RPBE gives a single Rh atom adsorbed on clean WC(0001) with W as the outermost layer (remark: the same calculation in r2SCAN+rVV10 missed its lab check on barriers) a hopping diffusion barrier in the easiest direction of 0.639 eV.
r2SCAN+rVV10 gives a single Co atom adsorbed on monolayer 1T-SnS2 (remark: this method missed its lab check on barriers; may depend on the cell and k-mesh) a hopping diffusion barrier in the easiest direction of 1.169 eV.
r2SCAN+rVV10 gives a single Cu adatom on Ta(110) with Mg in a quarter of its top layer (remark: not checked against measurements; the added element's arrangement is assumed) a hopping diffusion barrier in the easiest direction of 0.778 eV.
PBEsol predicts that a single Cu adatom on Ru(0001) with Mg in a quarter of its top layer (remark: not checked against measurements; the added element's arrangement is assumed) has a hopping diffusion barrier in the easiest direction of 0.680 eV.
PBEsol predicts that an isolated Cu adatom on Cu-doped Mo(110) (25% substitution in the first layer) (remark: not checked against measurements; the added element's arrangement is assumed) has a hopping diffusion barrier in the easiest direction of 0.417 eV and a barrier for exchange with a surface atom of 0.974 eV.
PBEsol predicts that a single Mo adatom on In-substituted W(110) (In in 1/4 of the top layer) (remark: not checked against measurements; the added element's arrangement is assumed) has a hopping diffusion barrier in the easiest direction of 2.253 eV and a barrier for exchange with a surface atom of 2.458 eV.
HSE06//r2SCAN+rVV10 predicts that a single Ir adatom on 4H-SiC(0001), with one H on each top Si atom (remark: the same calculation in r2SCAN+rVV10 missed its lab check on barriers; the adatom is metastable, as it's lower once it enters or rearranges the surface; it may sink or react before it hops; it has partly or wholly broken a bond of the surface) has a hopping diffusion barrier in the easiest direction of 0.205 eV.
RPBE predicts that a single iridium adatom on two pseudomorphic layers of Cu on Ir(111) (remark: not checked against measurements; the adatom is metastable, as it's lower once it enters or rearranges the surface; it's partly embedded in the top layer; the added element's arrangement is assumed) has a hopping diffusion barrier in the easiest direction of 0.141 eV and a barrier for exchange with a surface atom of 0.107 eV.
r2SCAN+rVV10 gives an individual Ir atom on the (111) surface of Rh (remark: this method missed its lab check on barriers; functionals disagree on its spin; the slab's magnetism may be an artefact) a hopping diffusion barrier in the easiest direction of 0.197 eV.
rev-vdW-DF2 predicts that a single Mg adatom on Si(111), with one CH3 on each top Si atom (remark: the same calculation in r2SCAN+rVV10 missed its lab check on barriers) has a hopping diffusion barrier in the easiest direction of 0.003 eV.
HSE06//r2SCAN+rVV10 gives a single Ag atom adsorbed on monolayer WSe2 (remark: the same calculation in r2SCAN+rVV10 missed its lab check on barriers) a hopping diffusion barrier in the easiest direction of 0.041 eV.
PBEsol gives an individual Pt atom on the (100) surface of Cu (remark: the same calculation in r2SCAN+rVV10 missed its lab check on barriers) a hopping diffusion barrier in the easiest direction of 1.022 eV and a barrier for exchange with a surface atom of 0.798 eV.
RPBE gives Co adatom on Co(0001), 3% biaxial compression (remark: not checked against measurements) a hopping diffusion barrier in the easiest direction of 0.110 eV.
rev-vdW-DF2 gives an adsorbed Ir monomer on the p(2×2) buckled-dimer phase of clean Ge(100) (remark: the same calculation in r2SCAN+rVV10 missed its lab check on barriers; the adatom is metastable, as it's lower once it enters or rearranges the surface; it may sink or react before it hops) a hopping diffusion barrier in the easiest direction of 0.922 eV and a hopping diffusion barrier in the second easiest direction of 0.999 eV.
RPBE gives a single Ni adatom on the Ni(100) surface (remark: the same calculation in r2SCAN+rVV10 missed its lab check on barriers) a hopping diffusion barrier in the easiest direction of 0.703 eV and a barrier for exchange with a surface atom of 1.044 eV.
RPBE gives a single Cl atom adsorbed on clean TiN(111) with Ti as the outermost layer (remark: the same calculation in r2SCAN+rVV10 missed its lab check on barriers; the program warned about an electronic state; the slab's magnetism may be an artefact) a hopping diffusion barrier in the easiest direction of 0.251 eV.
RPBE gives a single Si adatom on bare θ-TaN(0001), ending in Ta (remark: the same calculation in r2SCAN+rVV10 missed its lab check on barriers) a hopping diffusion barrier in the easiest direction of 0.388 eV.
rev-vdW-DF2 predicts that a single Ir atom adsorbed on clean InP(110) (remark: the same calculation in r2SCAN+rVV10 missed its lab check on barriers; the adatom is metastable, as it's lower once it enters or rearranges the surface; it may sink or react before it hops; it lies within the top layers, so is no ordinary adatom) has a hopping diffusion barrier in the easiest direction of 1.677 eV and a hopping diffusion barrier in the second easiest direction of 1.815 eV.
RPBE gives an individual Ir atom on the (111) surface of Ag (remark: the same calculation in r2SCAN+rVV10 missed its lab check on barriers) a hopping diffusion barrier in the easiest direction of 0.005 eV.
PBEsol predicts that an individual Ni atom on the (0001) surface of Ti (remark: the same calculation in r2SCAN+rVV10 missed its lab check on barriers; the program warned about an electronic state) has a hopping diffusion barrier in the easiest direction of 0.189 eV.
rev-vdW-DF2 predicts that a single fluorine adatom on the bare NiSi(010) surface indexed in the Pnma setting with b as the smallest lattice parameter (remark: the same calculation in r2SCAN+rVV10 missed its lab check on barriers; probably depends on the cell's size; the thin slab distorts; the surface is metastable, as it has a lower form) has a hopping diffusion barrier in the easiest direction of 0.870 eV and a hopping diffusion barrier in the second easiest direction of 1.990 eV.
PBEsol gives an individual W atom on the (111) surface of Al (remark: the same calculation in r2SCAN+rVV10 missed its lab check on barriers; functionals disagree on its spin) a hopping diffusion barrier in the easiest direction of 0.198 eV and a barrier for exchange with a surface atom of 0.114 eV.
rev-vdW-DF2 predicts that a single Ni adatom on monolayer MoS2 under 1.5% of biaxial tension (remark: the same calculation in r2SCAN+rVV10 missed its lab check on barriers) has a hopping diffusion barrier in the easiest direction of 0.789 eV.
rev-vdW-DF2 predicts that a single Zn atom adsorbed on clean GaN(10-10) (remark: the same calculation in r2SCAN+rVV10 missed its lab check on barriers) has a hopping diffusion barrier in the easiest direction of 0.476 eV and a hopping diffusion barrier in the second easiest direction of 0.700 eV.